Within HSEsol, Na2BaSiSe4 in I-42m is found to have a calculated bandgap of 3.12 eV.